Computed values

crystal	symmetry	system	theory	enthalpy of formation [eV/atom]
elpasolite BiNaCs2F6	Fm-3m, no. 225	-	PBE	-2.66
FeRb2IO6	Fm-3m, no. 225	-	r2SCAN+rVV10	-1.17
MoVLiO6	Ama2, no. 40	-	PBE	-2.17
BiAlO3	Cm	-	r2SCAN	-2.27
ScRbSe2	R-3m, no. 166	-	HSEsol	-1.82
Eu3Si2Se6	C2/m, no. 12	-	r2SCAN+rVV10	-1.45
Mn2Cu3O6	C2/m, no. 12	-	r2SCAN	-1.38
FeMnS2	Pmc21, no. 26	-	r2SCAN	-0.80
W2VNaO8	P2, no. 3	-	r2SCAN+U	-2.30
GaCo3	Pm-3m, no. 221	-	r2SCAN	0.01
YCo2S	P4mm	no spin	r2SCAN	-0.55
CsFeSnS3	Fmmm	-	r2SCAN+rVV10	-0.86